First-principles data

GaN, $\mathrm{F_{N}}$-$\mathrm{Cd_{Ga}}$ associate, charge +1, Cs symmetry by PBEsol at r²SCAN's lattice => average distance between the defect F atom and 3 neighboring Ga atoms 2.136 Å